crystal & case & method & remark & result \\
\hline
Si-doped InSb (F-43m, 9.0×10²⁰ cm⁻³, 6.25% of Sb sites substituted) & neutral dopant repeated periodically, cell clamped at the dopant-free r2SCAN+rVV10 lattice, SO coupling ignored & HSE06 on r2SCAN geometries & this method missed its lab check & theoretical dopant-induced band-gap change ΔE_g between host-derived band edges -0.027 eV \\
In2O3 (Ia-3) with Se on 2.08% of the O sites (9.5×10²⁰ cm⁻³) & periodic array of neutral dopants, at the undoped r2SCAN lattice, no spin-orbit coupling & r2SCAN meta-GGA & the same calculation in HSE06 missed its lab check; other states lie between the host-like edges & theoretical dopant-induced band-gap change ΔE_g between host-derived band edges 0.108 eV \\
Al-doped InSb (F-43m, 4.5×10²⁰ cm⁻³, 3.12% of In sites substituted) & neutral dopant repeated periodically, cell clamped at the dopant-free r2SCAN+rVV10 lattice, SO coupling ignored & r2SCAN meta-GGA & the same calculation in HSE06 missed its lab check & theoretical dopant-induced band-gap change ΔE_g between host-derived band edges 0.024 eV \\
Ti-substituted α-Ga2O3 (R-3c) ([Ti] = 1.3×10²¹ cm⁻³, 3.12% of Ga sites) & q = 0 dopants in a periodic supercell, undoped-host r2SCAN lattice parameters, 1 site symmetry, scalar-relativistic & r2SCAN meta-GGA & the same calculation in HSE06 missed its lab check; another form is close in energy, and other methods may prefer it; dopant states pin the Fermi level, so the carrier count is an estimate & theoretical dopant-induced band-gap change ΔE_g between host-derived band edges 0.121 eV \\
ZnTe (F-43m) with As on 6.25% of the Te sites (1.1×10²¹ cm⁻³) & periodic array of neutral dopants, at the undoped r2SCAN+rVV10 lattice, no spin-orbit coupling & HSE06 on r2SCAN geometries & this method missed its lab check & theoretical dopant-induced band-gap change ΔE_g between host-derived band edges -0.128 eV \\
ZnTe (F-43m) with Br on 1.56% of the Te sites (2.8×10²⁰ cm⁻³) & periodic array of neutral dopants, at the undoped r2SCAN+rVV10 lattice, no spin-orbit coupling & LAK on r2SCAN geometries & the same calculation in HSE06 missed its lab check & theoretical dopant-induced band-gap change ΔE_g between host-derived band edges -0.146 eV \\
Zr-doped Zn2SnO4 (P4122), 6.25% Zr_Zn, 1.5×10²¹ cm⁻³ & neutral dopants periodically arranged on sites of symmetry 2 with 6-fold oxygen coordination, undoped lattice constants from r2SCAN, SOC omitted & LAK on r2SCAN geometries & the same calculation in HSE06 missed its lab check; another form is close in energy, and other methods may prefer it & theoretical dopant-induced band-gap change ΔE_g between host-derived band edges 0.035 eV \\
cubic BN (F-43m) with S on 1.56% of the N sites (1.3×10²¹ cm⁻³) & periodic array of neutral dopants, at the undoped r2SCAN lattice, no spin-orbit coupling & TASK on r2SCAN geometries & the same calculation in HSE06 missed its lab check & theoretical dopant-induced band-gap change ΔE_g between host-derived band edges -0.179 eV \\
Zn-doped InSb (F-43m, 9.0×10²⁰ cm⁻³, 6.25% of In sites substituted) & neutral dopant repeated periodically, cell clamped at the dopant-free r2SCAN+rVV10 lattice, SO coupling ignored & HSE06 on r2SCAN geometries & this method missed its lab check & theoretical dopant-induced band-gap change ΔE_g between host-derived band edges -0.014 eV \\
O-substituted 3C-SiC (F-43m) at a doping level of 1.5×10²¹ atoms/cm³ (3.12% of C lattice positions) & periodically repeated neutral impurity with 3m point symmetry, at the pure host's r2SCAN lattice constants, SOC not included & r2SCAN meta-GGA & the same calculation in HSE06 missed its lab check; another form is close in energy, and other methods may prefer it & theoretical dopant-induced band-gap change ΔE_g between host-derived band edges 0.007 eV \\
InP (space group F-43m) doped with Tl to 1.2×10²¹ cm⁻³ (6.25% substitution of In) & neutral dopant repeated periodically, cell clamped at the dopant-free r2SCAN+rVV10 lattice, SO coupling ignored & LAK on r2SCAN geometries & the same calculation in HSE06 missed its lab check & theoretical dopant-induced band-gap change ΔE_g between host-derived band edges -0.145 eV \\
Fd-3m Si with [O_Si] = 1.5×10²¹ cm⁻³ (3.12% of lattice sites) & neutral dopant superlattice, r2SCAN cell parameters of the undoped host, mm2 (C_2v) symmetry at the dopant, SOC excluded & HSE06 on r2SCAN geometries & not checked against measurements; the host is distorted throughout the cell; other states lie between the host-like edges & theoretical dopant-induced band-gap change ΔE_g between host-derived band edges 0.173 eV; theoretical doped-supercell band gap (filled to empty bands, sampled k-points) 0.705 eV \\